Computed values

formula; space group; system; theory; remark; enthalpy relative to the Cm phase [meV/atom]
CuO2Zn; P3m1; at 12 GPa; PBE+D4; doubtful: it includes the strain energy of another functional's geometry; -11.10